According to EAM (force field), trigonal Co₃Pt₂ (space group P3̄m1, No. 164) has a lowest zone-center optical phonon frequency (negative if imaginary) of 31.12 cm⁻¹. At the rVV10 level, C2Br6Zn (space group P21/c) (at 2 GPa) shows a mean atomic volume of 25.4 Å³/atom. According to DFT (PBEsol), tetragonal RhAu (space group I4₁/amd, No. 141) has a total magnetic moment per atom of 0.44 Bohr magnetons per atom. According to HSE06 hybrid DFT, monoclinic Ca₂MnSbO₆ (space group C2/m, No. 12) (remark: not the ground state) has a theoretical electronic band gap of 2.58 eV. According to r2SCAN meta-GGA, tetragonal ordered Hf₀.₇₅Zr₀.₂₅O₂ (space group P4̄m2, No. 115) has a mean atomic volume of 11.0 Å³/atom. According to SevenNet-0 (machine-learned potential), tetragonal AgZnSbO₄ (space group I4̄, No. 82) has a mean atomic volume of 17.1 Å³/atom. At the DFT-LDA level, hexagonal VRuGa (space group P6₃/mmc, No. 194) shows an E_f of -0.28 eV atom⁻¹. At the PET-MAD-S 1.6 (machine-learned potential) level, orthorhombic SrGaF₅ (space group Immm, No. 71) shows a bulk elastic modulus of 76 GPa. At the r²SCAN+D3(BJ) level, Sn4Se5S3 (space group Pm) shows a directionally averaged hole effective mass (harmonic mean) of 0.604 m0, a Hill shear modulus of 20.19 GPa, an E_VRH of 50.07 GPa and a Poisson's ratio (Voigt–Reuss–Hill average) of 0.240. At the HISS+SOC level, cubic Rh₂AgGe (space group Fm3̄m, No. 225) shows a DOS near EF (about ±0.4 eV) of 0.307 states/eV per atom. According to DFT-LDA, inverse Heusler Mn₂CoGe (space group F4̄3m, No. 216) ((001) in-plane biaxial strain of -2.25%, no out-of-plane cell relaxation) has a DOS near EF (about ±0.2 eV) of 0.829 states/eV per atom, a ⟨vF⟩ of 1.347 10⁵ m/s, a spin polarization near EF of 86.66 %, a largest single-site spin moment (m_max) of 2.347 Bohr magnetons, a magnetocrystalline anisotropy energy (MAE, easy axis positive) of 0.021 meV atom⁻¹ and a MCA energy density (+ easy axis, − easy plane) of 0.331 MJ/m³. According to HSE06 hybrid DFT, tetragonal NaC (space group I4₁/acd, No. 142) has a theoretical lowest direct band-gap energy E_dir of 4.766 eV. At the SevenNet-0 (machine-learned potential) level, orthorhombic Ni₂Co₃RuSi₄ (space group Pmm2, No. 25) shows a relative energy vs. P2/m ordering of 7.966 meV atom⁻¹. At the SCAN+rVV10 level, monoclinic AgSn₂Se₃ (space group C2/m, No. 12) (C2/m ordered phase) (remark: doubtful: it includes the strain energy of another functional's geometry) shows an E_f of -0.29 eV atom⁻¹. According to BLYP+D3, tetragonal LuAgS₂ (space group I4₁md, No. 109) (at 6 GPa) (remark: doubtful) has a directionally averaged hole effective mass (harmonic mean) of 0.425 m0. According to rVV10, trigonal Li₂ReCl₆ (space group P3̄1m, No. 162) (remark: not the ground state; without LO-TO splitting) has an ω_max(Γ) of 325 cm⁻¹. At the DFT (PBEsol) level, tetragonal Ta₃Cr₂ (space group I4/mmm, No. 139) (biaxially strained by +1.2% in the (001) plane) shows a DOS near EF (about ±0.2 eV) of 1.125 states/eV per atom, a ΔE vs. the undeformed cell of 4.601 meV atom⁻¹ and an average in-plane stress (tensile positive) of 4.270 GPa. According to DFT-LDA, C6H5NO3 (space group P21/m) (at 1 GPa) has a directionally averaged hole effective mass (harmonic mean) of 2.476 m0. At the HSE06 hybrid DFT level, Ir8Ag (space group I4/mmm) shows a DOS near EF (about ±0.2 eV) of 0.675 states/eV per atom. At the DFT (PBEsol) level, orthorhombic ordered Ga₀.₈Al₀.₂P₀.₄As₀.₆ (space group Imm2, No. 44) (biaxially strained by -2.4% in the (010) plane) shows a mean atomic volume of 21.0 Å³/atom. At the r2SCAN meta-GGA level, triclinic Al₄B₂N₂As₃P (space group P1, No. 1) (at 10 GPa) shows a mean atomic volume of 13.9 Å³/atom. At the mBEEF level, cubic Cd₂Pd₆B (space group Fm3̄m, No. 225) shows a mean atomic volume of 14.9 Å³/atom. According to rVV10, trigonal VSn₃S₇Se (space group P3m1, No. 156) (biaxially strained by -2% in the (0001) plane) has a lattice parameter a of 3.613 Å, a lattice parameter c of 23.61 Å, a density of 4.419 g cm⁻³, a mean nearest-neighbor separation of 2.565 Å, a minimum distance from Sn to its nearest neighbors of 2.585 Å and a longest Sn–neighbour distance in the first coordination sphere of 2.699 Å. At the HSE06 hybrid DFT level, cubic perovskite CsCdF₃ (space group Pm3̄m, No. 221) shows an E_f of -2.57 eV atom⁻¹.